First-principles data

r²SCAN+rVV10 gives tricarbonyl(2,3-dimethylbutadiene)ruthenium adsorbed on hydroxylated (0001) face of hexagonal wurtzite ZnO with OH in bridging positions at 5.6 groups per nm² (1.08 nm² surface unit cell) (remark: a lower, reacted state exists; the polar slab has an unscreened field) a shortest distance from the molecule's H to the surface's Zn of 2.58 Å and a net Bader charge of the adsorbed molecule of -0.04 e.